Simulation summary

| Formula | Symmetry | Functional | Remark | Computed direct band gap [eV] |
|---|---|---|---|---|
| rhombohedral AgHoSe2 | R-3m, no. 166 | HSE06 | 4f levels left out | 2.85 |